DFT results

When the added Zr atom (originally bonded to 6 F) carrying 1 PMe3 on β-ZrF4(100) with one added ZrF4 unit (1.54 nm² cell) is calculated with r2SCAN+rVV10 (remark: a state may be metastable), the Bader charge of the Zr atom is 2.75 e, the total Bader charge of the ligands is 0.27 e, the outward displacement of the Zr atom is 0.14 Å, the length of the Zr atom's shortest bond to the surface is 2.10 Å and the number of the Zr atom's remaining bonds to the surface is 4.

We ran r2SCAN+rVV10 on a top Zr atom (originally bonded to 6 F) carrying 2 dmae (the surface has 2 F fewer; dmae = 2-dimethylaminoethoxide) on β-ZrF4(100) (1.54 nm² cell) (remark: a state may be metastable) and found that its Bader charge of the Zr atom is 2.74 e, its total Bader charge of the ligands is -0.99 e, its outward displacement of the Zr atom is 0.13 Å, its length of the Zr atom's shortest bond to the surface is 2.09 Å and its number of the Zr atom's remaining bonds to the surface is 4.

We ran r2SCAN+rVV10 on a top Zr atom (originally bonded to 6 O) carrying 3 HCOO (the surface has 3 H on its O atoms) on clean monoclinic ZrO2(-111) surface (in-plane supercell area: 1.33 nm2) (remark: a state may be metastable) and found that its Bader charge of the Zr atom is 2.72 e, its total Bader charge of the ligands is -2.26 e, its outward displacement of the Zr atom is 0.05 Å, its length of the Zr atom's shortest bond to the surface is 2.08 Å and its number of the Zr atom's remaining bonds to the surface is 5.